Calculated properties

Hg1 Se4 Te2 Zn5 (P31m, trigonal) | MACE-MPA-0 (machine-learned potential) | formation energy from the elements -0.55 eV per atom
Al2 As2 Ca1 (R3̄m, rhombohedral), neutral As on the Al site (As_{Al}), 65 atoms per supercell, pure elements as reference | PBEsol | formation energy 1.69 eV
Ag1 Hf1 Zn14 (Amm2, orthorhombic), neutral Zn vacancy (V_{Zn}) (next to 12 Zn), 32-site supercell | r²SCAN | average outward displacement of the defect's nearest neighbors -0.121 Å | maximum displacement of a host atom from its unrelaxed position 0.560 Å
Mo2 Ni1 Rh1 (I4/mmm, tetragonal), (100) surface, 7.5 Å slab | PBEsol | specific surface energy 2.93 J/m²
Al6 As5 Ga4 P2 Sb3 (C2, monoclinic) | r²SCAN | formation energy from the elements -0.44 eV per atom
Pt3 Te8 (R3̄, rhombohedral), (0001) surface, 7.2 Å slab | HISS | calculated band gap 0.00 eV
Ba5 Bi2 O2 (P4/mmm, tetragonal), neutral Ba vacancy (V_{Ba}) (13-fold site), 36 atoms per supercell, pure elements as reference | r2SCAN+rVV10 (remark: doubtful: it includes the strain energy of another functional's geometry) | formation energy 3.77 eV
Ba1 Ge1 Pd2 (R3̄m, rhombohedral), (112̄0) surface, 4.4 Å slab | PBEsol | specific surface energy 0.89 J/m²
Ge1 Pt2 Sr1 Zn1 (I4̄m2, tetragonal) | HSE06 | calculated band gap 0.00 eV
Sr8Ag (I4/mmm), (001) surface, 6.6 Å film | WC (remark: doubtful: it includes the strain energy of another functional's geometry) | specific surface energy 0.64 J/m²
Ge4 Si1 (I4₁/amd, tetragonal), neutral Si vacancy (V_{Si}), 50-site supercell | r²SCAN (remark: doubtful) | total magnetic moment per cell 0.250 μB | highest spin magnetic moment among all atomic sites 0.019 μB
Pt1 Rh1 Si2 Y1 (I4̄m2, tetragonal), neutral native Rh interstitial (Rhᵢ), 25-site supercell | HSE12 | density of states N(E) averaged over approximately EF ± 0.4 eV 0.303 states/eV per atom
In1 S1 (Pnnm, orthorhombic), Sb-on-S substitution (Sb_{S}), 1 out of 16 | HSE06 (remark: doubtful: it includes the strain energy of another functional's geometry) | substitutional energy 2.31 eV
I2 La2 Pb1 (R3̄m, rhombohedral) | rVV10 (remark: doubtful: the gap is so narrow that the bands may be inverted) | conduction-band effective mass 0.31 m_e
pyrite PtN₂, Nb-on-Pt substitution (Nb_{Pt}), 1 out of 8 | PBEsol | total magnetic moment per cell 0.999 μB | highest spin magnetic moment among all atomic sites 0.635 μB
Ga3BNP3 (Amm2), neutral N vacancy, 48-atom cell | r²SCAN | average outward displacement of the defect's nearest neighbors -0.060 Å | maximum displacement of a host atom from its unrelaxed position 0.250 Å
Sc2InSe (P63/mmc), (11-20) surface, 7.3 Å film | BEEF-vdW (remark: doubtful: it includes the strain energy of another functional's geometry) | specific surface energy 0.94 J/m²
Nb14 Sn1 Ta1 (P4/mmm, tetragonal), neutral Nb vacancy (V_{Nb}) (site 4 of 5), 32 atoms per supercell, pure elements as reference | HSE06 (remark: doubtful: it includes the strain energy of another functional's geometry) | formation energy 2.46 eV
Mg1 O6 V2 (C2/m, monoclinic), As-on-O substitution (As_{O}) (2-fold site), 1 out of 36 | LDA | total magnetic moment per cell 1 μB | highest spin magnetic moment among all atomic sites 0.545 μB
Ba5 La1 O6 (C2/m, monoclinic), neutral interstitial He (Heᵢ), 36 atoms per supercell, pure elements as reference | r²SCAN | formation energy 0.98 eV
In2 Te1 (P3̄m1, trigonal), (0001) surface, 11.0 Å slab | r²SCAN | specific surface energy 0.29 J/m²
Al2 Co2 Ni3 (C2/m, monoclinic) | PBEsol | frequency of the lowest Γ-point optical mode (negative values denote imaginary frequencies) 135.7 cm⁻¹
Ir3 Ru1 (C2/m, monoclinic), neutral Ir vacancy (V_{Ir}) (site 1 of 3), in the iridium-rich limit, using a cell of 32 atoms | r²SCAN | formation energy 2.31 eV
C3 Mo4 Si1 (Pmm2, orthorhombic) | AM05 | density of states N(E) averaged over approximately EF ± 0.4 eV 0.363 states/eV per atom